Formula; System; Theory; H–As bond length at the defect (64-site supercell, single k-point) [Å]
CdTe; complex of tellurium-site arsenic and an interstitial hydrogen atom, 0 charge state, C_3v configuration; HSE06 at r²SCAN's lattice; 1.532